Calculated properties

bimolecular surface step between Ir(acac)* and O* on Ir(100) that yields Ir* + CH$_3$C(O)$_2$CHC(CH$_3$)O*, acac: acetylacetonate
functional: rev-vdW-DF2
remark: this method puts whole depositions too far uphill
reaction energy (each species adsorbed separately): 0.42 eV

otherwise bare Ge(001)-(2×1), reaction PH* → P* + H* (decomposition of an adsorbed fragment; the group's H moves to a surface Ge atom that is two bonds from its site) bridging the two atoms of one dimer (Ge and Ge), lateral cell area of 2.56 nm²
functional: HSE06-D3(BJ)//r2SCAN+rVV10
remark: not checked against measurements; other bonds change too; the surface rearranged as it relaxed
reaction energy: 0.72 eV

breakdown of CH$_3$OH* into CH$_3$* and OH* on an Rh(111) surface carrying a preadsorbed O layer of 11.9 atoms per nm², lateral cell area: 1.01 nm²
functional: RPBE//rev-vdW-DF2
remark: not checked against measurements
reaction energy (each species adsorbed separately): 1.20 eV

the reaction Pt(acac)2* + O* → Pt(CH3C(O)CHC(CH2)O)(acac)* + OH* on Pt(111), acac: acetylacetonate
functional: RPBE//rev-vdW-DF2
remark: this method puts whole depositions too far uphill
reaction energy (each species adsorbed separately): -0.05 eV